{"formula": "CO/r-GeO₂(110) (clean)", "case": "non-dissociative adsorption, θ = 0.93 nm⁻²", "xc": "RPBE-D3//r2SCAN+rVV10", "remark": "depends on the slab's thickness", "energy of adsorption, negative when adsorption is favorable [eV]": -0.40}
{"formula": "clean AlSb(110) surface", "case": "reaction Al(CH3)3(g) → Al(CH3)2* + CH3* (dissociative adsorption; Al(CH3)2 goes to the Sb atom and CH3 to the Al atom) at two bonded surface atoms (bare Al and bare Sb), 1.61 nm² supercell", "xc": "RPBE//r2SCAN+rVV10", "remark": "not checked against measurements", "binding energy before reaction (negative if bound) [eV]": -0.16, "reaction energy relative to the separated reactants [eV]": -0.29}
{"formula": "monoclinic HfO2", "sg": "P21/c", "case": "N on O's site next to Ti on Hf's site, charge 0, spin 1/2, on the O site with 3 Hf at a mean 2.08 Å, about C1 symmetry, nucleus: Ti with 6 O at 1.87 to 2.29 Å and 1 N at 1.95 Å, part of the defect, 1.95 Å from the atom with the most spin", "xc": "r2SCAN on HSE06 geometries", "remark": "this charge is never the stable one", "spin-up minus spin-down electron count in the atom's Voronoi cell [electrons]": -0.029}
{"formula": "on-surface decomposition of Mo(N(CH₃)₂)4* to Mo(N(CH₃)₂)3* and N(CH₃)₂* on Mo(321) with an H coverage of 10.8 per nm²", "case": "supercell area of 1.67 nm²", "xc": "harmonic transition-state theory on r2SCAN+rVV10//rev-vdW-DF2", "remark": "the same calculation in rev-vdW-DF2 missed its lab check on clean surfaces' barriers; may be too fast, as any rise to the separated fragments isn't counted", "log10 k_fwd (s⁻¹) at 200 °C": 10.2, "log10 k_fwd (s⁻¹) at 300 °C": 10.6, "log10 k_fwd (s⁻¹) at 400 °C": 10.9, "log10 of the probability of reaction per impinging gas molecule at 300 °C, provided the layer does not block it": 0.0}